Calculated properties

- gaseous P2H4, name: diphosphane: binary-encounter-Bethe (BEB) theory on G0W0 levels//ωB97X-D3(BJ) (remark: this method missed its lab check) peak total electron-impact ionization cross section 9.49 Å²